Simulation summary

PBEsol on HSE06 geometries predicts that the point defect Cr_Al in aluminium nitride (charge -2, spin 5/2, about C3v symmetry) has a net spin on all the Al atoms of 0.46 electrons, a net spin on all the Cr atoms of 4.00 electrons and a net spin on all the N atoms of 0.54 electrons.
HSE06 hybrid DFT gives the Ga_Al–V_Al pair in alpha-aluminium oxide (space group R-3c) (charge 0, spin 3/2, about C1 symmetry) (remark: a state with opposed spins is lower; the ground state is unsure) a net spin on all the Al atoms of -0.04 electrons, a net spin on all the Ga atoms of -0.01 electrons and a net spin on all the O atoms of 3.04 electrons.